bond cleavage in gaseous RhCl₄⁻ yielding RhCl₃⁻ and a neutral Cl atom by ωB97M-V//ωB97X-D3(BJ) (remark: not checked against measurements; a ground state's spin is unsure) -> dissociation energy at 0 K 2.43 eV
methyl-terminated OSG (SiCOH) with Me/Si ≈ 0.33 (Si₃₀C₁₀O₅₅H₃₀ cell), one Ne atom, in the limiting constriction of one cell, whose centre lies 2.1 Å from the nearest atom of the undistorted network, shortest contact 2.25 Å for Ne···H by r²SCAN on r²SCAN+rVV10 geometries (remark: not checked against measurements; the glass is a bond-switching model) -> barrier to permeation (highest point of the easiest path through the glass, relative to the free gas) 0.19 eV, barrier to diffusion (highest point of the easiest path through the glass, relative to the lowest site) 0.25 eV
Si₃₂P₄O₇₄ model of phosphosilicate glass with one phosphorus atom per eight silicon atoms, reaction P-O + HF → P-F + H-O of one molecule with one P-O bond, one typical 1.56 Å bond, attacked P coordination: 4 O, leaving O coordination: 1 P + 1 Si, angle at leaving O: 143°, molecule adjacent, before reaction by r²SCAN+rVV10 (remark: the glass is a bond-switching model) -> distance from the attacked P to the leaving O 1.55 Å, distance from the attacked P to the molecule's F 3.22 Å, distance from the molecule's F to the transferred H 0.96 Å, distance from the leaving O to the transferred H 3.91 Å
cobalt disilicide (Fm3̄m), free-standing (111) slab, 1.23 nm thick,, 12 atomic layers, Si termination top and bottom, bulk-truncated d_12(Si–Co) = 0.77 Å, ordered N adatoms (8.2 nm⁻²) on the top face only, 300 K, I ∥ [12̄1] by r2SCAN (remark: not checked against measurements; the adsorbed layer is unstable against desorbing as molecules) -> ballistic conductance per width 11.4 G₀/nm, ballistic conductance per cross-sectional area 0.720 ×10¹⁵ S/m², ratio to the bulk's ballistic conductance per area 0.887, ratio to the bulk's conductivity (at the same constant relaxation time) 0.580, ratio to the clean film's ballistic conductance (along the same crystal direction) 0.847